transition-state theory on optB88-vdW//r2SCAN+rVV10 (no better than guessing on published processes) gives the initial uptake of dichlorobis(cyclopentadienyl)hafnium after the inhibitor aniline (100 Pa; a full layer wherever it stays) on bare W(110) vs. amorphous Si<sub>3</sub>N<sub>4</sub>, NH<sub>2</sub> and NH densities 4.3 and 4.3 nm⁻² (precursor pressure at the surface 10 Pa) (remark: r2SCAN+rVV10 missed its lab check on sticking probabilities; first steps on ideal surfaces, not a film's selectivity; one patch of a glass that a learned potential made; the reference surface relaxed to a lower form; the slab has a lower form; this approach missed its lab check on selectivity; uptake on W(110) may be too high) a log10(R_W(110)/R_Si<sub>3</sub>N<sub>4</sub>) for uptake at 150 °C of 5.5, a log10(R_W(110)/R_Si<sub>3</sub>N<sub>4</sub>) for uptake at 250 °C of 4.2 and a log10(R_W(110)/R_Si<sub>3</sub>N<sub>4</sub>) for uptake at 350 °C of 3.5.